Simulation summary

urea (CH₄N₂O); rVV10; directional harmonic mean hole mass ⟨1/m_h*⟩⁻¹ 4.743 m_0
YAgAl [P63/mmc]; r²SCAN; ΔE_f -0.4 eV per atom
SrBi₂O₆ [P3̄1m]; GGA-PBEsol; median photon energy of the optical transitions 6.807 eV
KIrS2 [R-3m]; MACE-MPA-0 (machine-learned potential) (remark: without LO-TO splitting); maximum zone-center phonon frequency (no LO-TO splitting) 325 cm^-1
Ti₂Sb₂TeSe [Imm2]; r2SCAN+rVV10; DOS within ~0.2 eV of E_F 0.200 states/eV per atom
FeRu₃ [Pmm2]; HSE03; DOS within ~0.2 eV of E_F 0.666 states/eV per atom; mean carrier speed at the Fermi energy 6.243 10⁵ m/s
Co6Al5Ga3 [Pm]; r²SCAN; unit-cell parameter a 6.816 Å; lattice parameter b 3.997 Å; lattice parameter c 6.925 Å; crystal density 6.529 g/cc; mean NN distance 2.405 Å; lattice angle β of the conventional cell 109.8 degrees
CsCuF₃ [P4/mbm]; PBEsol+SOC; maximum spin magnetic moment on a single atom 0.145 μ_B; maximum absolute local orbital moment 0.014 μ_B
InAl2BAs4 [Cm]; r²SCAN; theoretical lowest direct band-gap energy E_dir 0.281 eV
HfMoS₃Te [P3m1]; r²SCAN (remark: doubtful: it includes the strain energy of another functional's geometry); ΔE_f -0.9 eV per atom
PbSrPBr [R3m], +1.5% uniaxial deformation along [11̄00], cell otherwise fixed; HSE; theoretical electronic band gap 1.9 eV
AuNiPd2 [P3m1]; DFT-LDA; DOS within ~0.2 eV of E_F 1.496 states/eV per atom; mean carrier speed at the Fermi energy 2.236 10⁵ m/s; spin polarisation of the electronic states near the Fermi level -60.31 %; maximum spin magnetic moment on a single atom 0.735 μ_B
PbHg2STe2 [P3m1]; GGA-PBEsol; C44 12.55 GPa; ν_H 0.323; polycrystalline longitudinal elastic wave velocity v_l 2.407 km s⁻¹; speed of sound (shear waves, polycrystal) 1.230 km s⁻¹; Debye temperature from elastic constants 128.7 K
SrAg₄Zn [P6̄m2]; HSE (remark: doubtful); DOS within ~0.2 eV of E_F 0.384 states/eV per atom
CdZnSnO₄ [Pmma], -1% strain applied along the [001] axis; r²SCAN (remark: doubtful); directional harmonic mean hole mass ⟨1/m_h*⟩⁻¹ 3.158 m_0
YBiCu₂Te₄ [P2/m]; MACE-MPA-0+D3(BJ) (machine-learned potential); ΔE_f -0.4 eV per atom